Computed values

V_O + 2H defect close to the interface of SiO2 on the polar faces of GaN, 1.4 Å into the amorphous SiO2 from interface 2, the N face, (000-1), of GaN against SiO2; DFT (r2SCAN) (remark: one site in one model; includes a wider rearrangement of the stack; not checked against measurements); binding energy (positive if bound) relative to 2 separate atoms of interstitial H 3.9 Å into the amorphous SiO2 (Fermi level at mid-gap of GaN) -2.31 eV